Calculated properties

Sc6CN2 (space group C2/m)
functional: isotropic Eliashberg theory in r²SCAN
T_c (iso. Eliashberg, r2SCAN, incl. any SOC correction): 0.0 K

In₄Zr₃Li (space group #139), spin-orbit: if heavy
functional: isotropic Eliashberg theory in r²SCAN
T_c (iso. Eliashberg, r2SCAN, incl. any SOC correction): 0.0 K

Zr3Ru4In (space group Im-3m), spin-orbit: if heavy
functional: isotropic Eliashberg theory in r²SCAN
T_c (iso. Eliashberg, r2SCAN, incl. any SOC correction): 0.0 K

Ti4C3N (space group R-3m)
functional: isotropic Eliashberg theory in r²SCAN
T_c (iso. Eliashberg, r2SCAN, incl. any SOC correction): 0.0 K

Cu₂ScP₂ (space group #164)
functional: isotropic Eliashberg theory in r²SCAN
T_c (iso. Eliashberg, r2SCAN, incl. any SOC correction): 0.0 K

Zn₂Cu₁₀Ca (space group #69)
functional: isotropic Eliashberg theory in r²SCAN
T_c (iso. Eliashberg, r2SCAN, incl. any SOC correction): 0.0 K

ZrNb2C3 (space group P-3m1), spin-orbit: if heavy
functional: isotropic Eliashberg theory in r²SCAN
T_c (iso. Eliashberg, r2SCAN, incl. any SOC correction): 8.4 K

LaAl4 (space group I4/mmm)
functional: isotropic Eliashberg theory in r²SCAN
T_c (iso. Eliashberg, r2SCAN, incl. any SOC correction): 1.4 K

TiHf₃C₄ (space group #166), spin-orbit: if heavy
functional: Eliashberg theory (on r²SCAN's linear response, with PBEsol's spin-orbit correction)
T_c (iso. Eliashberg, r2SCAN, incl. any SOC correction): 0.0 K
r2SCAN superconducting critical temperature from the anisotropic Eliashberg equations with any spin–orbit coupling (SOC) correction applied: 0.0 K
electron-phonon coupling strength: 0.20
logarithmically averaged phonon energy ħω_log: 40.1 meV
Sommerfeld constant from r2SCAN with any spin-orbit coupling correction included: 2.50 mJ/(mol K²)
electron–phonon coupling constant times mean square phonon energy (r2SCAN, including any spin–orbit correction): 523 meV²

Sc4SiSe3 (space group I4/mmm)
functional: isotropic Eliashberg theory in r²SCAN
T_c (iso. Eliashberg, r2SCAN, incl. any SOC correction): 0.0 K

Zr3BN (space group Cmcm)
functional: isotropic Eliashberg theory in r²SCAN
T_c (iso. Eliashberg, r2SCAN, incl. any SOC correction): 1.7 K

Rh (space group #225), spin-orbit: if heavy
functional: isotropic Eliashberg theory in r²SCAN
T_c (iso. Eliashberg, r2SCAN, incl. any SOC correction): 0.5 K

Rh₅ZrY₄ (space group #123)
functional: isotropic Eliashberg theory in r²SCAN
T_c (iso. Eliashberg, r2SCAN, incl. any SOC correction): 0.0 K

Pd₅Ge (space group #12)
functional: isotropic Eliashberg theory in r²SCAN
T_c (iso. Eliashberg, r2SCAN, incl. any SOC correction): 0.0 K

NiMg₃Si₃ (space group #12)
functional: isotropic Eliashberg theory in r²SCAN
T_c (iso. Eliashberg, r2SCAN, incl. any SOC correction): 0.4 K

RuRhGa2 (space group Fm-3m), spin-orbit: if heavy
functional: isotropic Eliashberg theory in r²SCAN
T_c (iso. Eliashberg, r2SCAN, incl. any SOC correction): 0.0 K